Calculated properties

Within DFT (PBE), monoclinic ordered Sn0.5Ge0.25Si0.25O2 in C2/m, monoclinic is found to have an electron effective mass of 0.21 mₑ.

Within DFT (PBEsol), LaLuAl2O6 in I-42m is found to have an electron effective mass of 0.69 mₑ.

monoclinic ordered HfGe0.5Si0.5O4 in C2/m, monoclinic was studied in LAK, where its electron effective mass equals 0.44 mₑ.

Within DFT-LDA, rhombohedral LiSbF4 (lithium tetrafluoroantimonate) in R-3m, rhombohedral is found to have an electron effective mass of 1.42 mₑ.

Within DFT (PBE), chalcopyrite beryllium silicon nitride (uniaxial ε_[001] = +1.6%, ε_⊥ = 0) is found to have an electron effective mass of 0.39 mₑ.

When unstrained SiC (α, wurtzite, P63mc) is measured, the electron mass is 0.6 m_e. 27R-silicon carbide (-1% uniaxial strain parallel to [1-100]) was studied in GFN1-xTB (tight binding), where its electron effective mass equals 0.57 mₑ.

Within DFT (PBE), cubic perovskite silver tantalate is found to have an electron effective mass of 0.34 mₑ.

orthorhombic ordered Sn0.25Ge0.25Si0.5O2 in Pmmm, orthorhombic (under biaxial strain of +1% in the (001) plane) was studied in DFT (PBEsol), where its electron effective mass equals 0.29 mₑ.

tetragonal ordered Ba0.5Ca0.5ZrO3 in P4/mmm, tetragonal (in the unit cell of BaSrZr2O6) was studied in r2SCAN meta-GGA, where its electron effective mass equals 0.53 mₑ.

defect chalcopyrite cadmium gallium telluride (under biaxial strain of +1% in the (100) plane) was studied in DFT (PBEsol), where its electron effective mass equals 0.11 mₑ.

Within LDA (VWN), KCuTiN2 in P-4m2 is found to have an electron effective mass of 0.45 mₑ.

orthorhombic CaCO3 (calcium carbonate) in Pnma, orthorhombic (under biaxial strain of -1% in the (010) plane) was studied in PBE+D3(BJ), where its electron effective mass equals 1.39 mₑ.

Within DFT (PBEsol), a 2D sheet of ordered WSe1.5S0.5 (strained +1% along both in-plane axes) is found to have an electron effective mass of 0.33 mₑ.

β-silicon tetrabromide (under biaxial strain of +1.5% in the (100) plane) was studied in r²SCAN+D3(BJ), where its electron effective mass equals 0.73 mₑ.

rhombohedral NaNbS3 in R3c, rhombohedral was studied in DFT (PBEsol), where its electron effective mass equals 0.39 mₑ.

PbCdSe2 in R-3m was studied in DFT (PBE), where its electron effective mass equals 0.18 mₑ.

Experiment gives unstrained ZnS (phase not stated) an electron mass of 0.28 m_e (at Γ). Within DFT (PBE), hexagonal ZnS (zinc sulfide) in P63mc, hexagonal (under biaxial strain of +2% in the (0001) plane) is found to have an electron effective mass of 0.18 mₑ.

orthorhombic ordered W0.25Mo0.75S2 in Pmm2, orthorhombic (under biaxial strain of +1.5% in the (010) plane) was studied in GFN1-xTB (tight binding) (remark: doubtful: it relaxed to a cell whose proportions differ from the given one's by over 8%), where its electron effective mass equals 0.79 mₑ.

SnSi6Ge7 in R3 (+1.6% biaxial strain in the (0001) plane) was studied in GFN1-xTB (tight binding), where its electron effective mass equals 0.33 mₑ.

MgZnO2 in R-3m was studied in DFT (PBE), where its electron effective mass equals 0.26 mₑ.

Within DFT (PBE), a sheet of GaSe is found to have an electron effective mass of 0.15 mₑ.

trigonal Se in P3221 was studied in DFT (PBE), where its electron effective mass equals 0.25 mₑ.

Within PBEsol+D3, hexagonal KS (dipotassium disulfide) in P-62m, hexagonal is found to have an electron effective mass of 0.51 mₑ.

tetragonal LuYSc2O6 in P4/mmm, tetragonal (in the unit cell of LuYAl2O6) was studied in AM05, where its electron effective mass equals 0.45 mₑ.